- amorphous HfO2 with 6.7 OH per nm², MoCl5 adsorbed on a full inhibitor layer of butanethiol (bound by BuSH + OH* → C4H9S* + H2O; 3.3 per nm²), 1.19 nm² cell: optB88-vdW//r2SCAN+rVV10 (remark: not checked against measurements; includes a rearrangement of the surface; one patch of a glass that a learned potential made) non-dissociative adsorption energy (negative if bound) -1.67 eV
- a-SiO2 with a surface OH coverage of 4.1 per nm², bis(ethylcyclopentadienyl)ruthenium adsorbed on a full inhibitor layer of (dimethylamino)trimethylsilane (bound by SiMe3(NMe2) + H* → SiC3H9* + C2H7N; 2.8 per nm²), surface cell area 1.45 nm²: r2SCAN+rVV10 (remark: not checked against measurements; one patch of a glass that a learned potential made; the slab has a lower form) non-dissociative adsorption energy (negative if bound) -0.65 eV
- pristine Ru(0001), Hf(NO3)4 adsorbed on a full inhibitor layer of (dimethylamino)trimethylsilane (bound by SiMe3(NMe2) → SiC5H14N* + ½ H2; 1.9 per nm²), surface cell area 1.57 nm²: optB88-vdW//r2SCAN+rVV10 (remark: not checked against measurements; it binds more strongly between the inhibitors; the adsorbed precursor is ionized, so this holds only at about one per cell) non-dissociative adsorption energy (negative if bound) -0.90 eV
- amorphous Si3N4 surface with 4.3 NH2 and 4.3 NH groups per nm² after MoO2Br2 reacts with N-H* to form N-MoO2Br* and release HBr, H2 adsorbed, surface cell area 1.16 nm²: ωB97M-V//r2SCAN+rVV10 (remark: not checked against measurements; one patch of a glass that a learned potential made; the precursor's own reaction is doubtful; the slab has a lower form) non-dissociative adsorption energy (negative if bound) -0.12 eV